DFT results

Task: estimate the r2SCAN on r2SCAN+rVV10 geometries result for a surface W atom (bonded to 10 W, and to F of the adsorbate; level with the adsorbate-free surface's top heavy atom; one of 4 alike) beside reacted NF3 (split into N (on W) and 3 × F (on W)) on bare W(110) (coverage 0.88 per nm²) (remark: other products may be lower).
Answer: ground-state QTAIM charge of W 0.20 e, Bader atomic charge q(W) in the core-hole final state, hole charge counted -0.36 e and full span of initial-state W 4f7/2 XPS shifts within the set of like atoms (highest − lowest) 0.13 eV